Simulation summary

Pb3SnHf2O9 (P4/mmm), at 1.5 GPa by PBEsol (remark: doubtful) => electron effective mass 0.27 m_e
tetragonal Ga$_2$In$_4$LaPt (No. 123) by PBEsol => volume 22.3 Å³/atom
Ga4Al3As7 (R3) by PBEsol0 => computed smallest direct gap 2.518 eV
triclinic C$_{14}$H$_{18}$Br$_2$N$_2$Pd (No. 2), 2 GPa by r²SCAN+D3(BJ) (remark: doubtful) => electron effective mass 5.17 m_e